Calculated properties

Calculations on Ba₂ScVO₆ (No. 166) with r2SCAN+rVV10 yield a magnetic moment of 0.00 μB per atom.

With hybrid DFT (HSE06), we obtain for BeHF (No. 63) a computed band gap of 7.66 eV.

With DFT (r2SCAN), we obtain for NbIn₂ (No. 129) a density of 7.88 g/cm³, a cohesive energy of 3.66 eV/atom and a states at Fermi level of 0.414 per eV per atom.

With r2SCAN+D4, we obtain for AlSe₆Br₃ (No. 2) a density of 3.74 g/cm³ and an energy above competing phases of 22 meV/atom.